Simulation summary

When the reaction SiMe3(NHSiMe3) → Si2C5H16N* + CH3* (SiMe3(NHSiMe3) = hexamethyldisilazane) on clean W(110) surface (1.13 nm² cell) is calculated with rev-vdW-DF2//r2SCAN+rVV10 (remark: not checked against measurements), the reaction energy (from the separated reactants to the adsorbed products, with the surface annealed) is -1.82 eV. We ran RPBE//rev-vdW-DF2 on the reaction Ru(acac)2(CO)2* → Ru(acac)2(CO)* + CO* on Ru(0001) precovered with 5.7 NH per nm² (1.59 nm² cell, acac: acetylacetonate) (remark: any barrier to entering the layer is left out) and found that its energy of the transition state relative to the gas-phase reactant is 1.48 eV. We ran B2GP-PLYP-D3(BJ)//ωB97X-D3(BJ) on electron-impact ion-pair formation from gas-phase W(CO)3(N2) producing W(CO)3⁻ and N2⁺ (remark: not checked against measurements) and found that its thermochemical threshold energy at 0 K is 14.84 eV. When an interstitial carbon impurity just beneath the (110) face of molybdenum (1.8 C atoms/nm², most stable site up to 2.15 Å deep) is calculated with RPBE on rescaled rev-vdW-DF2 geometries (remark: the same calculation in rev-vdW-DF2 missed its lab check on pure metals), the absorption energy (C taken from gaseous CH4 minus 2 H2, negative if exothermic) is 2.05 eV and the energy relative to C on the surface is 0.69 eV. When the reaction Si-H + NH3 → Si-NH2 + H2 of one molecule with one Si-H bond in hydrogenated amorphous silicon carbide (SiC:H) with 42% H (modelled as Si40C44H60) (at one 1.49 Å bond picked as typical, with the attacked Si bonded to 1 H, 2 C and 1 Si, and the leaving H to 1 Si) is calculated with r2SCAN on r2SCAN+rVV10 geometries (remark: not checked against measurements; the glass is a bond-switching model), the energy of the molecule beside the bond before it reacts (relative to the free gas and the empty glass) is 0.11 eV. We ran CCSD(T)//PBE0-D3(BJ) on the gas-phase reaction SrI2 → SrI + I (remark: not checked against measurements) and found that its bond dissociation enthalpy at 298 K is 346.8 kJ/mol. We ran HSE06 on r2SCAN geometries on a Zn atom (bonded to 5 O; 3.65 Å from the defect) at an O vacancy (charge +2; the missing O was bonded to 4 In; nearest metals In at 2.3 Å, In at 2.3 Å, In at 2.6 Å, In at 2.6 Å and In at 3.3 Å) in amorphous mixed oxide of indium, gallium and zinc in the atomic proportions 4:2:3 (remark: such values missed their lab check; a learned potential made the glass) and found that its quadrupole coupling C_Q of ⁶⁷Zn is 9.4 MHz. We ran r2SCAN ΔSCF on r2SCAN+rVV10 geometries on a C atom (bonded to 3 H and N; one of 3 alike) of intact adsorbed NMe3 on bare TiN(100) (coverage 0.86 per nm²) (remark: not checked against measurements) and found that its initial-state part of the C 1s shift (relative to C bonded to 3 H and N in gaseous NMe3, after adding the adsorbate-free surface's work function) is 0.81 eV. When a Sn-on-Si substitution in Si2N2O (No. 36) (charge -1, spin 1/2, about C1 symmetry, nucleus: N with 2 Si at 1.66 Å and 1 Sn at 2.07 Å, 2.07 Å from the atom with the most spin) is calculated with PBEsol on HSE06 geometries (remark: this charge is never the stable one), the isotropic ¹⁴N hyperfine coupling a is 50.2 MHz, the axial ¹⁴N hyperfine coupling b (A∥ = a + 2b) is 7.30 MHz, the quadrupole coupling eQVzz/h of ¹⁴N is -1.71 MHz and the net spin on the atom (in its Voronoi cell) is 0.156 electrons. We ran HSEsol on a Ge-on-Hf substitution in zircon-type HfSiO4 (in its lowest form at each charge) (remark: the supercell may bias an open shell's anisotropy; not checked against measurements) and found that its lowest principal value of the elastic dipole (positive if it expands the crystal) (charge +1, Fermi level at the valence band top) is -17.3 eV, its middle principal value of the elastic dipole (positive if it expands the crystal) (charge +1, Fermi level at the valence band top) is -13.4 eV and its highest principal value of the elastic dipole (positive if it expands the crystal) (charge +1, Fermi level at the valence band top) is 1.4 eV. When an O atom (bonded to 2 Si at 1.62 to 1.69 Å with an angle of 140°; 3.4 Å from the defect's centre; 1.0 Å into the amorphous SiO2 from the Si/SiO2 interface at the channel's upper face) at a Si dangling bond (backed by three Si) (charge -1; 0.2 Å into the Si from the Si/SiO2 interface at the channel's upper face) in a stack of HfO2-on-SiO2 dielectric stack on the (001) surface of silicon is calculated with HSE06 ΔSCF (remark: atoms' shifts narrowly missed their lab check; one small model of the interface), the core-level O 1s binding-energy shift (relative to the same atom without the defect) is -0.55 eV. When the transition state of the gas-phase ligand exchange MoO2(acac)2 + Si2H6 → MoH(O)2(acac) + CH3C(O)CHC(CH3)OSiH2SiH3 (singlet path; acac: acetylacetonate) is calculated with ωB97X-D3(BJ), the Mo-O distance (breaking bond) is 2.14 Å, the Mo-O Mayer bond order (breaking bond) is 0.45, the Si-H distance (breaking bond) is 1.59 Å, the Si-H Mayer bond order (breaking bond) is 0.49, the Mo-H distance (forming bond) is 1.84 Å and the Mo-H Mayer bond order (forming bond) is 0.44. We ran transition-state theory on ωB97M-V//r2SCAN+rVV10 on the reaction O-H* + HfCl4 → O-HfCl3* + HCl at a full inhibitor layer of butylphosphonic acid (bound by BuPO3H2 + OH* → PC4H10O3* + H2O; 3.4 per nm²), less one molecule per cell, on amorphous SiO2 surface with an OH density of 4.1 nm⁻² (1.45 nm² cell, gas at 10 Pa) (remark: not checked against measurements; one patch of a glass that a learned potential made; the slab has a lower form; with estimated vibrations) and found that its log10 of the rate constant of the reaction from the adsorbed state in s⁻¹ (250 °C) is -0.6. When an inhibitor layer of pyridine (bound by pyridine → C5H4N* + H*) on bare C54-TiSi2(001) (1.57 nm² cell) is calculated with rev-vdW-DF2//r2SCAN+rVV10 (remark: r2SCAN+rVV10 missed its lab check on layers' densities and losses; the slab has a lower form), the reaction energy per added molecule (from 3.8 to 4.5 per nm²) is 0.30 eV. When a C atom (in C3H8AlO2; bonded to H, O and 2 C) of the adsorbed product of the step O-AlMe(OiPr)* + H2O → O-Al(OH)(OiPr)* + CH4 (earlier: AlMe2(OiPr) monomer binds at O-H and loses Me as CH4) on hydroxylated α-Al2O3(0001) surface with 15.3 bridging OH groups per nm² (coverage 0.73 per nm²) is calculated with r2SCAN ΔSCF on r2SCAN+rVV10 geometries (remark: its lab check passed, but had no case like this; the product may have lower forms), the core-level C 1s binding energy (from the vacuum level of the adsorbate-free surface, calibrated to one measured line) is 290.52 eV. When an O atom (neighbours Ga at 1.82 Å (which has 3 O), Zn at 1.91 Å (4 O), Zn at 1.91 Å (4 O); 3.28 Å from the defect) at an O vacancy (charge +1; the missing O was bonded to 1 Ga and 2 Zn; nearest metals Ga at 1.8 Å, Zn at 1.9 Å, Zn at 2.2 Å, Zn at 3.2 Å and Zn at 3.5 Å) in low-density amorphous structure of InGaZnO4 at 5.53 grams per cubic centimetre is calculated with HSE06 on r2SCAN geometries (remark: a learned potential made the glass; this form is never the stable one in HSE06), the net s spin on the atom (in its PAW sphere) is 0.009 electrons and the net p spin on the atom (in its PAW sphere) is 0.059 electrons.